First-principles data

HSE06+D3 gives triclinic SnSi₃As₄S₄ (P1) an average nearest-neighbor distance around Sn (CN = 4) of 2.519 Å. DFT-r2SCAN predicts that BaAgAlGaSn (C2) has an average nearest-neighbor distance around Sn (CN = 4) of 2.860 Å. DFT-PBEsol gives monoclinic SnPb₂Li₄GeS₄Se₄ (P2) an average nearest-neighbor distance around Sn (CN = 4) of 2.457 Å and an average nearest-neighbor distance around Ge (CN = 4) of 2.307 Å. DFT-r2SCAN gives triclinic SnCd₂GeP₃As (P1) an average nearest-neighbor distance around Sn (CN = 4) of 2.545 Å. DFT-PBEsol gives triclinic SnGeSe₂Te₂ (P1) an average nearest-neighbor distance around Sn (CN = 4) of 2.670 Å. DFT-HSE06 gives Bi4SnSiO10 (Cm) an average nearest-neighbor distance around Sn (CN = 4) of 1.942 Å and an average nearest-neighbor distance around Si (CN = 4) of 1.638 Å. DFT-r2SCAN gives monoclinic SnSi₅Ge₈ (Cm) an average nearest-neighbor distance around Sn (CN = 4) of 2.586 Å and an average nearest-neighbor distance around Si (CN = 4) of 2.418 Å.